Computed values

With MACE-MPA-0+D3(BJ) (machine-learned potential), we obtain for tetragonal CsRbK4O2Cl2 in P4/m (remark: doubtful: the cell and its end members may not have kept one structure) a ΔE_mix vs. P4/mbm RbK2OCl and P4/mbm CsK2OCl of 2.773 meV per atom.